second saddle point for aqueous scission of the Y-O bond in Y(OH)2(H2O)-OSi(OH)3 by H3PO4 (Y silicate cluster model), 3 further explicit waters, etchant at 1 mol/L, a path on which the metal first binds the new group; at this point: Y-O forms
functional: ωB97M-V/SMD//B3LYP-D4
Wiberg bond index of the Y–O bond to the leaving group: 0.62
IAO partial charge of the central Y: 1.49 e
net atomic charge of the leaving O from IAO population analysis: -1.01 e
forming-bond Y–O Wiberg index: 0.10

zinc monoxide, Cu-Na pair (Cu_Zn–Na_Zn), charge -1, spin 1/2, about Cs symmetry, nucleus: Zn with 4 O at 1.95 to 1.98 Å, 3.25 Å from the atom with the most spin, mean of 2 alike
functional: DD-PBE0 on HSE06 geometries
quadrupole coupling constant of ⁶⁷Zn: 2.52 MHz
Voronoi spin population of the atom: -0.001 electrons

bixbyite In2O3 in Ia-3, Pt on In's site, S6-symmetric In site, charge +2, 1 unpaired electron, no free-carrier scattering
functional: HSE06 (partly with r²SCAN force constants) + T-matrix and Boltzmann transport
remark: the same calculation in r2SCAN missed its lab check on dopants that give free carriers; the defect's scattering is probably a little low; leaves out scattering by the defect's spin or reorientation
defect density required to reduce the lattice thermal conductivity by 10% at 300 K: 1.1e+20 cm^-3

bare (100)-oriented TiN surface, ordered monolayer of the alcohol C12H26O (R-OH → RO* + ½ H2, R = dodecyl), coverage 3.74 molecules nm⁻², 1 per surface cell
functional: rev-vdW-DF2
remark: not checked against measurements
grafting energy per molecule from the vapour onto the ungrafted surface (favourable when negative): -2.23 eV
reaction energy per unit area relative to the uncoated surface and gas-phase molecules (negative = favorable): -8.3 eV/nm²
bare-substrate work function: 3.20 eV

amorphous MgSiO3 with one added La atom, +3 charge state, Fermi level at the middle of the gap, averaged over supercells using the most stable site in each
functional: DD-PBE0 on r²SCAN geometries
remark: not checked against measurements; a learned potential made the glass
formation energy with μ_La set to the energy of an isolated La atom: -10.09 eV

bond scission in SiBrCH3* yielding SiCH3* + Br* on Si-terminated HfSi(210) (axes chosen so that b < c < a)
functional: optB88-vdW//rev-vdW-DF2
remark: the same calculation in rev-vdW-DF2 missed its lab check; only an estimate, as no saddle converged; the top lies below the separated reactants or products
energy barrier for the surface reaction from the adsorbed initial state: 0.06 eV

amorphous In-Ga oxide (In:Ga = 1:5), O atom (neighbours Ga at 1.83 Å (which has 4 O), Ga at 1.87 Å (4 O), Ga at 1.87 Å (4 O)), defect-free, quenched sample 8, 1 eV broadening, energy scale calibrated to ZnO's measured peak
functional: r²SCAN with half a core hole
remark: such values missed their lab check; a learned potential made the glass
rising-edge energy at 0.25 Mb in the O K-edge absorption spectrum: 533.09 eV
center of gravity of the O K-edge absorption from 528 to 548 eV: 539.54 eV
photon energy at the only peak of the oxygen K-edge X-ray absorption spectrum: 538.3 eV

gaseous IrCl2Br, name: bromodichloroiridium
functional: binary-encounter-Bethe (BEB) theory on G0W0 levels//ωB97X-D3(BJ)
remark: not checked against measurements
Maxwellian-averaged ionization rate coefficient at an electron temperature of 2 eV: 5e-16 m³/s
Maxwellian-averaged ionization rate coefficient at an electron temperature of 3 eV: 4.1e-15 m³/s
Maxwellian-averaged ionization rate coefficient at an electron temperature of 5 eV: 2.6e-14 m³/s
Maxwellian-averaged ionization rate coefficient at an electron temperature of 10 eV: 1.3e-13 m³/s

(0001) facet of LaF3, ligand transfer F* + Al(CH3)2(OCH3) → OCH3* + AlF(CH3)2, which hands OCH3 to a top La atom (originally bonded to 9 F), simulation cell with a 1.33 nm² cross-section parallel to the surface
functional: transition-state theory on r²SCAN+rVV10
remark: this method missed its lab check on barriers; a higher saddle may lie on the way; a lower path may exist; other bonds change too; the products lie above the transition state
log10 k (k in s⁻¹) at 150 °C, starting from the adsorbed state: -2.8
log10 k (k in s⁻¹) at 250 °C, starting from the adsorbed state: 0.1
log10 k (k in s⁻¹) at 350 °C, starting from the adsorbed state: 2.0

hexagonal vanadium(III) nitride in P-6m2, vacancy-mediated Sn diffusion, substituting for V, as a complex with a vacant V site
functional: PBEsol on r²SCAN geometries
remark: not checked against measurements; a structure wasn't relaxed in its final electronic state; activation energies built on it missed their lab check
Em in the (001) plane: 2.84 eV
upper bound on the barrier to 3D long-range migration, Em: 3.03 eV
energy of the highest solute–vacancy exchange transition state above the lowest-energy solute–vacancy pair: 1.59 eV

H2(ads) → 2 H(ads) on Al/Ni-terminated NiAl(110), CH3 precoverage 8.5 nm⁻², 0.94 nm² of surface per periodic cell
functional: rev-vdW-DF2
remark: this method missed its lab check on clean surfaces' barriers; DFT didn't follow the whole path; it binds differently on the clean surface
ΔETS relative to the clean surface (gas-phase reference for both): 0.67 eV

single Pt adatom at a type-A step edge (square microfacet) of Hf(0001)
functional: transition-state theory on r²SCAN+rVV10 with PBEsol's prefactor
remark: this method missed its lab check on barriers; the program warned about an electronic state; the slab's magnetism may be an artefact
terrace hopping rate per path at 25 °C: 210000 s⁻¹
terrace hopping rate per path at 100 °C: 5.4e+06 s⁻¹
terrace hopping rate per path at 250 °C: 2.2e+08 s⁻¹
terrace hopping rate per path at 400 °C: 1.7e+09 s⁻¹

F-terminated Si0.5Ge0.5(100)-(2×1) with one F per dimer atom, etch step (*Ge)(*Si)(*SiF)GeF + HF(g) → (*Si)(*SiF)GeF2 + *GeH (HF breaking the Ge-Ge back bond), initial d(Ge–F) = 1.75 Å, d(Ge–Si) = 2.40 and 2.47 Å, d(Ge–Ge) = 2.43 Å at the reacting Ge, cleaved bond 2.43 Å, cell area 1.22 nm²
functional: rev-vdW-DF2//r²SCAN+rVV10
remark: not checked against measurements; one random arrangement of the alloy
pre-reaction adsorption energy (negative = favorable): -0.48 eV
ΔE (separated reactants → product): 0.31 eV

NbAs in I41md, free-standing 2.95 nm thick (001) film, 20 atomic layers, unlike faces with the top one Nb-terminated, with 8.3 O atoms/nm² adsorbed in an ordered layer on the top face, 300 K, current along the more conductive in-plane <100> axis
functional: RPBE on rescaled r²SCAN geometries
remark: not checked against measurements
ballistic electrical conductance per unit width with a rigid -0.2 eV shift of the Fermi level: 9.78 G₀/nm
ballistic electrical conductance per unit width with a rigid -0.1 eV shift of the Fermi level: 7.95 G₀/nm
ballistic electrical conductance per unit width with a rigid +0.1 eV shift of the Fermi level: 6.38 G₀/nm
ballistic electrical conductance per unit width with a rigid +0.2 eV shift of the Fermi level: 7.74 G₀/nm

amorphous Ga-Zn oxide (Ga:Zn = 1:2), O atom (bonded to 1 Ga and 2 Zn at 1.85 to 1.94 Å), defect-free, quenched sample 5
functional: r²SCAN with semicore states
remark: such values missed their lab check; a learned potential made the glass
¹⁷O quadrupole coupling C_Q (eQV_zz/h): 4.11 MHz

diamond(100)-(2×1), with one H on each dimer atom, etch step (*C)2(*CH)CH + HF(g) → (*C)2CHF + *CH2 (HF breaking the C-C dimer bond), 1.01 nm² cell
functional: r²SCAN+rVV10
final-state length of the newly formed C–F bond: 1.44 angstrom
final-state length of the newly formed C–H bond: 1.07 angstrom

GaAs(110) with 1 ML OH atop surface Ga and 1 ML H atop surface As (one per site), band of the umbrella of CH3 bonded to Si (3 modes per cell) at the reacting site after the step O-H* + SiMe3(NMe2) → O-SiMe3* + HNMe2, cell covering 1.4 square nanometres
functional: rev-vdW-DF2
remark: the product may have lower forms
mean harmonic wavenumber weighted by IR intensity: 1225 cm^-1

amorphous InGaZnO_x (In/Ga/Zn molar ratio 10/1/1), O atom (bonded to 4 In; 3.11 Å from the defect) at interstitial H (charge -1; as H on metal; nearest metals In at 1.8 Å, In at 2.6 Å, In at 2.9 Å, In at 3.0 Å and In at 3.1 Å)
functional: LAK on r²SCAN geometries
remark: such values missed their lab check; a learned potential made the glass; the structure isn't a minimum in HSE06; usually not the lowest form at this charge
¹⁷O quadrupole coupling C_Q (eQV_zz/h): -2.03 MHz

substitutional W at the Al site of the Σ5 (210)[001] symmetric tilt grain boundary in CsCl-type RuAl, one segregated atom for every 1.19 nm² of boundary
functional: r²SCAN
remark: not checked against measurements; the host has moments that may be an artifact
Rice-Wang change in work of separation per solute atom, solute at its most stable site on either fracture surface (negative if embrittling): 0.04 eV
change in work of separation per unit area (solute at its most stable site on either fracture surface): 0.01 J/m^2
FS segregation energy of the solute from a substitutional site in bulk RuAl, minimum-energy site on either fracture surface (negative = bound): 0.21 eV

extra yttrium atom in phosphosilicate glass with a 1:8 P-to-Si ratio, charge state +1, ground-state site in each structural model, averaged over models
functional: r²SCAN
remark: this method missed its lab check; the glass is a bond-switching model
nearest-neighbor distance of Y: 2.05 angstrom

TS4 for the aqueous cleavage of the Si-N bond in the Si(NH2)(OH)2-N(SiH3)2 cluster model of silicon nitride by H2F3⁻, 3 further explicit waters, etchant at 1 mol/L, associative path; at this point: Si-N breaks
functional: B3LYP-D4/C-PCM
distance between the central Si and the leaving N: 2.489 angstrom
imaginary frequency magnitude: 100 cm^-1

cubic boron nitride in F-43m, Ti-on-B substitution, total magnetic moment 1 μB for q = 0 and 2 μB for q = -1
functional: DD-r²SCAN
remark: such values missed their lab check
relaxation energy in charge state 0, from the equilibrium geometry of charge state -1: 0.50 eV
SHR in charge state 0, from the geometry of charge state -1: 4.0
accepting-mode phonon energy ħΩ for charge state 0, along the 0/-1 configuration coordinate: 114 meV
relaxation energy in charge state -1, from the equilibrium geometry of charge state 0: 0.50 eV
SHR in charge state -1, from the geometry of charge state 0: 4.0
accepting-mode phonon energy ħΩ for charge state -1, along the 0/-1 configuration coordinate: 114 meV

ScAl in Pm-3m, Si migration by the vacancy mechanism, starting from Si on Sc's site and a vacancy of Sc, whose lowest pair has Si moved to Al's site
functional: RPBE on r²SCAN geometries
remark: not checked against measurements; the whole cell distorts, so it may depend on the cell's size; activation energies built on it missed their lab check
activation energy for migration in three dimensions: 1.15 eV
energy of the highest solute–vacancy exchange transition state above the lowest-energy solute–vacancy pair: 1.15 eV

elemental silicon, In-O pair (In_Si–O_i), total magnetic moment 1 μB for q = 0 and 0 μB for q = -1
functional: DD-r²SCAN
remark: the pair isn't bound at some charges; such values missed their lab check
relaxation energy in charge state -1, from the equilibrium geometry of charge state 0: 0.35 eV